Compound, Symmetry, Method, Cell volume per atom [Å^3/atom]
monoclinic K3PtP2, "C2/c, monoclinic", r²SCAN+rVV10, 28.4
cubic MnCoNiSi, "F-43m, cubic", DFT (r2SCAN), 11.4